Computed values

We ran DFT (PBEsol) on a (110) superlattice of rutile TiO2 and ZrO2 (3 and 1 cation planes in turn, stress-free, space group Pm, the ideal rutile cell's axes a ≤ b) (remark: not checked against measurements; the rutile cell can't hold a distortion that may lower it; functionals give different space groups; undoped rutile TiO2 comes out much too soft) and found that its mean polar displacement of Ti along a is 0.038 Å, its mean polar displacement of Ti along b is 0.038 Å and its mean polar displacement of Ti along c is 0.023 Å. We ran r2SCAN+rVV10 on rutile TiO2 with 2 Y for Ti and 2 F for O in 8 formula units (lowest arrangement found, stress-free, space group P1, the ideal rutile cell's axes a ≤ b) (remark: not checked against measurements; the rutile cell is partly reconstructed; undoped rutile TiO2 comes out much too soft; includes local shifts around the defects) and found that its mean polar displacement of Ti along a is 0.002 Å, its mean polar displacement of Ti along b is 0.038 Å, its mean polar displacement of Ti along c is 0.006 Å and its ionic polarization from formal charges is 7.1 μC/cm². We ran DFT (PBEsol) on Ruddlesden-Popper Sr3Ti2O7 with 2 Hf for Ti in 2 formula units (lowest arrangement found, stress-free, space group Cc, the ideal Ruddlesden-Popper cell's axes a ≤ b) (remark: not checked against measurements; includes local shifts around the defects) and found that its mean polar displacement of Ti along a is 0.085 Å, its mean polar displacement of Ti along b is 0.085 Å and its mean polar displacement of Ti along c is 0.061 Å. When a (100)-oriented TiO2/SnO2 superlattice in the rutile structure (3 and 3 cation planes in turn, stress-free, space group P2, the ideal rutile cell's axes) is calculated with DFT (PBEsol) (remark: not checked against measurements; undoped rutile TiO2 comes out much too soft), the mean polar displacement of Ti along a is 0.000 Å, the mean polar displacement of Ti along b is 0.000 Å and the mean polar displacement of Ti along c is 0.186 Å. We ran DFT-LDA on TiO2 in the rutile structure with Al on 2 of the Ti sites and 1 O site left vacant in 16 formula units (lowest arrangement found, (100) film at -2% biaxial strain, space group Cm, the ideal rutile cell's axes) (remark: not checked against measurements; the rutile cell can't hold a distortion that may lower it; undoped rutile TiO2 comes out much too soft; includes local shifts around the defects) and found that its mean polar displacement of Ti along a is 0.037 Å, its mean polar displacement of Ti along b is 0.032 Å, its mean polar displacement of Ti along c is 0.000 Å and its ionic polarization from formal charges is 7.9 μC/cm². When the 8-formula-unit CaTiO3 perovskite supercell with 2 La substituted for Ca and 2 Ga for Ti (one quasi-random cell, stress-free, space group Pm, pseudocubic axes a ≤ b ≤ c) is calculated with DFT (PBEsol) (remark: not checked against measurements; the perovskite cell's tilts and polarity may come from its cation order; includes local shifts around the defects), the mean polar displacement of Ti along a is 0.000 Å, the mean polar displacement of Ti along b is 0.025 Å and the mean polar displacement of Ti along c is 0.018 Å. We ran DFT (PBEsol) on BaTiO3 with the perovskite structure ((001) film clamped to the lattice of SrRuO3, space group P4mm, pseudocubic axes a ≤ b) (remark: not checked against measurements) and found that its mean polar displacement of Ti along a is 0.000 Å, its mean polar displacement of Ti along b is 0.000 Å and its mean polar displacement of Ti along c is 0.201 Å. When PbTiO3 with the perovskite structure ((001) film at +3% biaxial strain, space group Amm2, pseudocubic axes a ≤ b) is calculated with DFT-LDA (remark: not checked against measurements; functionals give different space groups), the mean polar displacement of Ti along a is 0.218 Å, the mean polar displacement of Ti along b is 0.218 Å and the mean polar displacement of Ti along c is 0.000 Å. We ran DFT-LDA on anatase TiO2 with 1 Be for Ti and 1 O vacancy in 8 formula units (lowest arrangement found, stress-free, space group P1, the ideal anatase cell's axes a ≤ b) (remark: not checked against measurements; an anion lies between two sites, so this means little; includes local shifts around the defects) and found that its mean polar displacement of Ti along a is 0.007 Å, its mean polar displacement of Ti along b is 0.027 Å, its mean polar displacement of Ti along c is 0.063 Å and its ionic polarization from formal charges is 14.3 μC/cm². When rutile TiO2 with 1 Al for Ti and 1 V for Ti in 16 formula units (lowest arrangement found, stress-free, space group Cm, the ideal rutile cell's axes a ≤ b) is calculated with r2SCAN+rVV10 (remark: not checked against measurements; undoped rutile TiO2 comes out much too soft; includes local shifts around the defects), the mean polar displacement of Ti along a is 0.008 Å, the mean polar displacement of Ti along b is 0.008 Å and the mean polar displacement of Ti along c is 0.024 Å. We ran r2SCAN+rVV10 on an anatase TiO2 supercell of 8 formula units with 1 N and 1 F substituting for O (lowest arrangement found, stress-free, space group Cmm2, the ideal anatase cell's axes a ≤ b) (remark: not checked against measurements; includes local shifts around the defects) and found that its mean polar displacement of Ti along a is 0.000 Å, its mean polar displacement of Ti along b is 0.000 Å, its mean polar displacement of Ti along c is 0.022 Å and its ionic polarization from formal charges is 3.7 μC/cm². We ran r2SCAN+rVV10 on rutile TiO2 with 5 Zr for Ti in 8 formula units (one quasi-random cell, stress-free, space group Imm2, the ideal rutile cell's axes a ≤ b) (remark: not checked against measurements; undoped rutile TiO2 comes out much too soft; includes local shifts around the defects) and found that its mean polar displacement of Ti along a is 0.116 Å, its mean polar displacement of Ti along b is 0.116 Å and its mean polar displacement of Ti along c is 0.000 Å.